DFT results

formula	space group	method	result
ordered K0.5Na0.5BaI3	No. 146	r²SCAN+rVV10	nearest neighbours (Na–I) 3.19 Å; nearest neighbours (K–I) 3.38 Å; nearest neighbours (Ba–I) 3.40 Å
RhAg4Zn5	No. 123	r²SCAN	resistivity times mean free path along worst axis 14.0 ×10⁻¹⁶ Ω m²